Calculated properties

rev-vdW-DF2 gives CH₃OH* + O* → CH₃O* + OH* over Ru(101̄5) at an O precoverage of 8.9 per nm² (surface cell area 1.35 nm²) (remark: the layer rearranges into a higher form than its reference, and a lower one may exist; the search may have missed a lower arrangement of the layer) a O-H distance in the transition state (breaking bond) of 1.32 Å, a H-O distance in the transition state (forming bond) of 1.13 Å, a magnitude of the transition state's imaginary frequency (rigid slab) of 455 cm-1 and a net Bader charge on the adsorbate in the transition state of -0.78 e.

HISS gives Ca on Sn's site in rutile SnO2 (P42/mnm) (net spin 2 μB at charge 0 and 1 μB at charge -1) (remark: such barriers missed their lab check, and real ones can be far lower) a Marcus capture barrier (electron capture at charge 0) of 0.21 eV and a Marcus capture barrier (hole capture at charge -1) of 0.00 eV.